First-principles data

## CaZrP2O8 in C2/m, on the lattice of SrZrP2O8
HSE06 results
computed VBM–CBM gap: 5.57 eV

## Ba5Ta4O15 in P-3m1, -0.8% uniaxial strain along [1-100]
PBEsol results
lowest Γ-point phonon frequency excluding acoustic modes (imaginary reported as negative): 64.11 1/cm

## RbKS5 in #8, under 1.5 GPa
MVS results
computed direct band gap: 1.870 eV

## magnesium sulphide (MgS) in #136, (110) in-plane biaxial strain of -1%
DSH results
computed direct band gap: 5.547 eV

## TiPdCu in #107, using the HfPdCu cell parameters
PBEsol results
computed VBM–CBM gap: 0.00 eV

## CoPtNi2N in P4/mmm
PBEsol results
remark: not the ground state
atomic volume: 10.5 Å^3/atom

## Na2AuBr in #225
PBEsol results
computed direct band gap: 1.072 eV

## CsRbBr2F2 in I4mm
LDA results
effective mass of electrons: 1.09 m0